Ni2Pt7 (space group P-31m, No. 162), (11-20) biaxial strain, ε = +2.4%; optB86b-vdW; density of states within about 0.2 eV of the Fermi energy: 1.655 states/eV per atom; spin polarization around the Fermi energy: -42.54 %; largest single-site spin moment (m_max): 0.886 μB